Calculated properties

SnZnNa2Se4 (I-4) was studied in r²SCAN+rVV10, where its mean atomic volume equals 27.5 Å3/atom.
AgLa2SeBr5 (Pm) was studied in DFT (r2SCAN), where its mean atomic volume equals 28.3 Å3/atom.